Computed values

crystal & symmetry & system & method & remark & result \\
\hline
Zr$_2$Fe$_2$In & P4/mbm, no. 127 & $\mathrm{Ti_{Zr}}$ center, 1 in 12 & r²SCAN & doubtful & lattice constant a 7.231 Å; lattice constant c 3.424 Å; mean distance from the doped site to its 6 nearest neighbours 2.665 Å; change in volume per atom -1.057 % \\
MgPtAs(110) surface & F$\bar{4}$3m, no. 216 & 10.7 Å film & vdW-DF3-opt2 & - & density of states within about 0.2 eV of the Fermi level 0.351 states/eV per atom \\
Sn$_2$Te$_2$Se & - & $\mathrm{Br_{Se}}$ center in a sheet, 1 in 7 & HSE06 & - & substitution energy -0.26 eV \\
Y$_4$Sc$_3$(101) surface & I4/mmm, no. 139 & 10.2 Å film & vdW-DF & - & density of states within about 0.2 eV of the Fermi level 1.759 states/eV per atom \\
Ni3Te2Se4 & C2/m & (110) surface, 10.8 Å film & HSE06 & - & work function 5.39 eV \\
Mo$_2$Ru$_3$Ni(11$\bar{2}$0) surface & P$\bar{6}$m2, no. 187 & 8.2 Å film & LDA & doubtful: the run may have ended in a false, metastable or unconverged electronic or spin state & magnetic moment 0.01 μB per atom \\
KNa2VSe4 & I-42m & - & r²SCAN & - & hole mass (harmonic mean over directions) 1.042 m_e \\
Ag$_3$Zn$_3$Al(0001) surface & P6$_3$/m, no. 176 & 6.7 Å film & PBEsol & doubtful & density of states within about 0.2 eV of the Fermi level 0.347 states/eV per atom \\
K2H2AlOF5 & Cmcm & Co substituting for Al, 1 in 4 & r²SCAN & - & net spin moment of the cell 4 μB; largest spin moment on one atom 3.166 μB \\
Pt$_2$BiTe$_3$ & P$\bar{3}$m1, no. 164 & $\mathrm{In_{Bi}}$ center, 1 in 6 & mBEEF & doubtful: it includes the strain energy of another functional's geometry & substitution energy -0.26 eV \\
Zr$_6$Fe$_7$(10$\bar{1}$1) surface & R$\bar{3}$m, no. 166 & 8.5 Å film & r²SCAN & doubtful: it includes the strain energy of another functional's geometry & surface energy 2.12 J/m² \\
ordered Ti$_5$Ge$_{1.5}$Si$_{1.5}$ & P$\bar{6}$2m, no. 189 & - & SCAN+rVV10 & - & density of states within about 0.4 eV of the Fermi level 0.660 states/eV per atom \\